Simulation summary

Compound, Symmetry, Case, Method, Remark, Result
PtCl5(OH)²⁻ ion in water solution, -, "octahedral, singlet", B3LYP-D4/C-PCM with no outer waters, -, bond distance d(O–H) for the H with the most positive atomic charge 0.971 angstrom; zero-point vibrational energy (ZPVE) 50.1 kJ/mol; Pt coordination number 6
H* on EtCp-precovered Ru(0001) (1.3 EtCp/nm²), -, 1.59 nm² cell, rev-vdW-DF2, this method missed its lab check on clean surfaces; the clean surface's cell may differ in width, adsorption energy penalty vs. the clean surface (positive = weaker binding) 0.05 eV
SiO2 on 4H-SiC(11-20), -, added F atom (bonded to 1 Si at 1.58 Å; 0.6 Å into the amorphous SiO2 from the interface) at a Si dangling bond (backed by three C) with added F (charge +1; spin moment 1 μB; at the interface) in a stack, DFT-HSE06, one small model of the interface; includes a wider rearrangement of the stack, IAO-derived net atomic charge q(F) in the ground state -0.51 e
Pd2Al, Pnma, "r2SCAN structure, axes b < a < c", DFT-HSE06, -, "ρ₀λ product along a (constant mean free path approximation) 20.1 ×10⁻¹⁶ Ω m²; ρλ along the b axis at constant λ 11.3 ×10⁻¹⁶ Ω m²; product of bulk resistivity and electron mean free path for current along c, with constant mean free path 10.9 ×10⁻¹⁶ Ω m²; constant-mean-free-path ρλ (harmonic mean over the three principal axes) 13.0 ×10⁻¹⁶ Ω m²"
HCl on Si-terminated CoSi2(111) with 16.1 preadsorbed Si atoms per nm², -, 1.12 nm² cell, rev-vdW-DF2, this method missed its lab check on clean surfaces, adsorption energy E_ads (negative = bound) -0.20 eV; adsorption energy penalty vs. the clean surface (positive = weaker binding) 0.02 eV
tetragonal (P42/nmc) ZrO2, -, "clamped to the polar phase's (101) plane at +2% biaxial strain, in its own lowest orientation", r²SCAN+rVV10, not checked against measurements, calculated bandgap energy 4.48 eV
monoclinic InGaZnO4 (IGZO), "P2/m, monoclinic", "Li–vacancy complex (Li_Zn–V_O), Ga and Zn ordered in rows, charge -1, on the O site with 1 Zn at 1.98 Å and 3 In at 2.15 to 2.17 Å", DFT-r2SCAN, such values missed their lab check, initial-state O 1s core-level binding energy shift relative to the pristine crystal for an atom 2.2 Å from the defect center -0.72 eV; average change in oxygen 1s binding energy from its perfect-crystal value for 2 atoms 2.3 Å from the defect center (initial-state approximation) -0.73 eV; initial-state O 1s core-level binding energy shift relative to the pristine crystal for an atom 3.2 Å from the defect center -0.50 eV; initial-state O 1s core-level binding energy shift relative to the pristine crystal for an atom 3.7 Å from the defect center -0.21 eV; average change in oxygen 1s binding energy from its perfect-crystal value for 2 atoms 3.9 Å from the defect center (initial-state approximation) -0.34 eV
a shorted capacitor of tetragonal (P4mm) BaTiO3 (001) between SrO-ended SrRuO3(001) electrodes, -, "17 cation planes thick, ending in TiO2, cubic perovskite SrRuO3 strained to fit the film, abrupt single-domain model, with Al in place of all the outermost cations at its top interface, polarized toward the top interface", LDA on r²SCAN+rVV10 geometries, the same calculation in HSE06 missed its lab check; sensitive to spin, Schottky barrier for electrons Φ_Bn (P away from the contact) 0.94 eV; Schottky barrier for electrons Φ_Bn (P toward the contact) 0.91 eV; φ_Bp at the interface where P points from the electrode into the film 0.84 eV; hole barrier Φ_h at the interface with positive bound polarization charge 0.87 eV
OH adsorbed on the clean Al(111) surface, -, "coverage 0.91 per nm², intact", r²SCAN+rVV10, some Bader basins are ill defined, net atoms-in-molecules (Bader) charge on the adsorbate -1.04 e
bixbyite indium sesquioxide, -, "Gd incorporated on the In sublattice (Gd_In), on the 24d site with 6 O neighbours at a mean 2.19 Å", DFT-r2SCAN, this charge state isn't settled, Bader charge on Gd for defect charge state q = +2 2.16 e
amorphous Ta2O5 with 4.7 OH per nm², -, "reaction SiMe2(NMe2)2 → SiMe2(NMe2)* + NMe2* (SiMe2(NMe2)2 = bis(dimethylamino)dimethylsilane), 1.27 nm² cell, gas at 10 Pa", transition-state theory on rev-vdW-DF2//r²SCAN+rVV10, "this method missed its lab check on sticking probabilities; one patch of a glass that a learned potential made; the product can fall back, so it assumes a further step that takes 1 s; the slab has a lower form; with estimated vibrations", "base-10 logarithm of the per-site net rate in s⁻¹ at 150 °C, assuming no competing reactions -1.0; base-10 logarithm of the per-site net rate in s⁻¹ at 250 °C, assuming no competing reactions -3.4; base-10 logarithm of the per-site net rate in s⁻¹ at 350 °C, assuming no competing reactions -5.2; base-10 logarithm of the per-site net rate in s⁻¹ at 450 °C, assuming no competing reactions -6.5"
(111) surface of silicon with one H atop every top-layer Si atom, -, "etch step H2O2(g) → H2O (near the surface, with no covalent bond to it) + O (on its neighbour Si and the site's own Si), with the surface's Si-Si (the named bond) parted (the first reaction of H2O2 near the Si-Si back bond of (*Si)3SiH), 1.15 nm² cell", HSE06-D3(BJ)//r²SCAN+rVV10, not checked against measurements, "pre-reaction adsorption energy, negative for a bound state -0.16 eV; reaction energy from the separated reactants to the product -4.41 eV"
amorphous ternary oxide containing indium and gallium in a mole ratio of 1 to 1, -, "O atom (neighbours In at 2.12 Å (which has 5 O), In at 2.17 Å (6 O), In at 2.20 Å (6 O), In at 2.30 Å (6 O)), defect-free, quenched sample 3, 1 eV broadening, energy scale calibrated to ZnO's measured peak", r²SCAN with a full core hole, not checked against measurements; a learned potential made the glass, "O K-edge XANES peak height (absolute cross section, peak 1 of 3) 1.24 Mb; σ_abs at O K-edge peak 2 of 3 0.87 Mb; O K-edge XAS peak height (absolute cross section, 3rd of 3 peaks) 0.71 Mb"
"Al(acac)3 adsorbed on hydroxylated α-Al2O3(0001), with 15.3 bridging OH per nm²", -, "coverage 0.73 per nm², intact", ωB97M-V//r²SCAN+rVV10, not checked against measurements, adsorption energy (negative if bound) -1.14 eV
gaseous TeI, -, name: tellurium monoiodide, ωB97M-V without VV10//ωB97X-D3(BJ), -, molecular dipole moment 0.52 D
layered hexagonal (held flat) GaN with B on 4.17% of the cation sites, -, "clamped to the wurtzite phase's (0001) plane at -3% biaxial strain, one quasi-random Ga46B2N48 cell", HSE06 on r²SCAN+rVV10 geometries, not checked against measurements, "valence band maximum relative to that of the wurtzite film, aligned at the anions -0.25 eV; energy of the lowest unoccupied state measured from the wurtzite film's, with the anions as the common reference -0.79 eV"